Computed values

When LiNbS2 [P-6m2] is calculated with vdW-DF-C09, the softest optical mode frequency at q = 0 (negative if unstable) is 216.3 cm-1.
When AgInSn [F-43m] is calculated with DFT-LDA, the softest optical mode frequency at q = 0 (negative if unstable) is 108.5 cm-1.
When Cr2Hf2C3 [R3m] is calculated with PET-OMat-S (machine-learned potential), the softest optical mode frequency at q = 0 (negative if unstable) is 99.58 cm-1.
When SrZn7O8 [P3m1] is calculated with MACE-MPA-0+D3(BJ) (machine-learned potential), the softest optical mode frequency at q = 0 (negative if unstable) is 69.04 cm-1.
We ran DFT (PBEsol) on NaAg2GaCl6 [R3] and found that its softest optical mode frequency at q = 0 (negative if unstable) is 36.61 cm-1, its mean electronic dielectric constant ε∞ is 3.877 and its directionally averaged long-wavelength refractive index is 1.969.
We ran HSE06 hybrid DFT on GaGeBi2 [Fm-3m] and found that its softest optical mode frequency at q = 0 (negative if unstable) is 60.11 cm-1.
When NaSnBi [P63mc] is calculated with PET-MAD-S 1.6 (machine-learned potential), the softest optical mode frequency at q = 0 (negative if unstable) is 28.29 cm-1.
When Pt2CuAgGa4 [Pm] is calculated with MACE-MPA-0 (machine-learned potential), the softest optical mode frequency at q = 0 (negative if unstable) is 57.74 cm-1.
We ran SevenNet-l3i5 (machine-learned potential) on RuNi2Al3 [P4/mmm] and found that its softest optical mode frequency at q = 0 (negative if unstable) is 92.93 cm-1.
When C6H3F3 [C2/c] is calculated with r2SCAN+D3(BJ), the softest optical mode frequency at q = 0 (negative if unstable) is 25.09 cm-1.
When Rh2CoRuAl4 [R-3m] is calculated with PET-OMat-S (machine-learned potential), the softest optical mode frequency at q = 0 (negative if unstable) is 144.1 cm-1.
We ran CHGNet 0.3.0 (machine-learned potential) on VSnO4 [Pmc21] and found that its softest optical mode frequency at q = 0 (negative if unstable) is 31.73 cm-1.
We ran HSE06 hybrid DFT on Ba5AgZn4 [P4/mmm] and found that its softest optical mode frequency at q = 0 (negative if unstable) is 26.58 cm-1.
We ran DFT (PBEsol) on Ta5W2 [C2/m] and found that its softest optical mode frequency at q = 0 (negative if unstable) is 99.78 cm-1.
When Fe2PtB2 [P4/mbm] is calculated with DFT-LDA, the softest optical mode frequency at q = 0 (negative if unstable) is -38.46 cm-1.
We ran MACE-MPA-0 (machine-learned potential) on GaAl2P3 [P3m1] (-0.8% uniaxial strain along [0001]) and found that its softest optical mode frequency at q = 0 (negative if unstable) is 81.69 cm-1.
We ran DFT-LDA on wurtzite InN [P63mc] (+2.25% biaxial strain in the (0001) plane, other dimensions held) and found that its softest optical mode frequency at q = 0 (negative if unstable) is 88.96 cm-1.
We ran DFT (PBEsol) on Mg3BN3 [P4/mmm] and found that its softest optical mode frequency at q = 0 (negative if unstable) is 145.4 cm-1.
We ran MACE-MPA-0 (machine-learned potential) on PtPdGeSi [P4mm] and found that its softest optical mode frequency at q = 0 (negative if unstable) is 87.29 cm-1.
We ran r2SCAN meta-GGA on AgCuCoSn [Pmmm] (+1.5% shear strain between [010] and [100]) and found that its softest optical mode frequency at q = 0 (negative if unstable) is 73.85 cm-1.
When Y2Ni4AlGe3 [P-4m2] is calculated with SevenNet-0 (machine-learned potential), the softest optical mode frequency at q = 0 (negative if unstable) is 63.71 cm-1.
We ran EAM (force field) on Au4Ag [I4/m] and found that its softest optical mode frequency at q = 0 (negative if unstable) is 74.43 cm-1.
When LiNi2 [Fd-3m] is calculated with SevenNet-0 (machine-learned potential), the softest optical mode frequency at q = 0 (negative if unstable) is 106.0 cm-1.
We ran PET-MAD-S 1.6 (machine-learned potential) on Fr2KAlCl6 [Fm-3m] and found that its softest optical mode frequency at q = 0 (negative if unstable) is 37.23 cm-1.
We ran DFT (PBEsol) on Hg2InAlCl4 [Cm] and found that its softest optical mode frequency at q = 0 (negative if unstable) is 15.15 cm-1.
When Mo4CoPt2Ni [Amm2] is calculated with MACE-MPA-0 (machine-learned potential), the softest optical mode frequency at q = 0 (negative if unstable) is 65.38 cm-1.
We ran BEEF-vdW on Na5PO4Te [P4/nmm] and found that its softest optical mode frequency at q = 0 (negative if unstable) is 72.89 cm-1.
When TiPt2CoGe2 [P-6m2] is calculated with r2SCAN meta-GGA (remark: doubtful), the softest optical mode frequency at q = 0 (negative if unstable) is -520.8 cm-1.
We ran r2SCAN meta-GGA on UAl3 [Pm-3m] (+0.75% uniaxial strain along [001]) (remark: not the ground state; doubtful) and found that its softest optical mode frequency at q = 0 (negative if unstable) is 165.0 cm-1.
We ran DFT (PBEsol) on ZnNbF6 [Fm-3m] and found that its softest optical mode frequency at q = 0 (negative if unstable) is -31.59 cm-1.
When BaLi2HfSe4 [I-42m] is calculated with DFT (PBEsol), the softest optical mode frequency at q = 0 (negative if unstable) is 61.37 cm-1, the mean electronic dielectric constant ε∞ is 5.711, the directionally averaged long-wavelength refractive index is 2.390 and the birefringence (ne − no) is 0.019.
When YIn2AlN4 [I4/mmm] is calculated with MACE-MPA-0 (machine-learned potential), the softest optical mode frequency at q = 0 (negative if unstable) is -340.5 cm-1.